First-principles data

With PBEsol on r²SCAN+rVV10 geometries, we obtain for a shorted metal-ferroelectric-metal structure of Pca2_1 Hf<sub>0.5</sub>Zr<sub>0.5</sub>O<sub>2</sub>(001) with Mo(110) as top and bottom electrodes (8 cation planes thick, ordered alloy, bcc Mo strained to fit the film, single domain, polarization counted from cubic fluorite, with Sn in place of all the outermost cations at its top interface, polarized away from the top interface) (remark: not checked against measurements; an interface reacted) an electric field across the film thickness (negative when opposing the polarisation) of -4.8 MV/cm.
Calculations on the TiB<sub>2</sub>/o-HfO<sub>2</sub>/TiB<sub>2</sub> stack in short circuit ((001)-oriented Pca2_1 film, B-terminated (0001) electrodes) (8 cation planes thick, AlB2-type TiB2 strained to fit the film, abrupt single-domain model, polarization counted from cubic fluorite) with LDA on r²SCAN+rVV10 geometries (remark: not checked against measurements) yield an electric field across the film thickness (negative when opposing the polarisation) of 4.5 MV/cm.
With PBEsol on r²SCAN+rVV10 geometries, we obtain for ferroelectric orthorhombic (Pca2_1) ZrO<sub>2</sub>(001) sandwiched between NiAl(110) electrodes under short-circuit conditions (8 cation planes thick, CsCl-type NiAl strained to fit the film, abrupt single-domain model, polarization counted from cubic fluorite) (remark: not checked against measurements; the electrode is strained by up to 7.8%; an electrode reconstructed) an electric field across the film thickness (negative when opposing the polarisation) of -1.1 MV/cm.
With RPBE on r²SCAN+rVV10 geometries, we obtain for a short-circuited capacitor of tetragonal P4mm KNbO<sub>3</sub>(001) with Ru-terminated RuAl(001) electrodes (16 cation planes thick, ending in NbO2 below and KO above, CsCl-type RuAl strained to fit the film, abrupt single-domain model, polarized toward the top interface) (remark: not checked against measurements; the electrode is strained by up to 5.8%; sensitive to the k-mesh; carriers spilled into the film in r2SCAN+rVV10, so barriers and fields reflect a pinned band edge, not the interface) an electric field across the film thickness (negative when opposing the polarisation) of -2.2 MV/cm.